First-principles data

At the PBEsol level, InAl2GaPAs3 in #6 (+1% biaxial strain in the (001) plane) shows an elastic strain energy of 1.747 meV/atom.